formula & case & functional & remark & oxygen-17 quadrupolar coupling C_Q [MHz] \\
\hline
low-density a-InGaZnO₄ model with ρ = 5.53 g·cm⁻³ & O atom (bonded to 1 In, 1 Ga and 2 Zn at 1.94 to 2.22 Å), melt-quench model no. 1, without defects & HSE06 on r2SCAN geometries & such values missed their lab check; a learned potential made the glass & -0.81 \\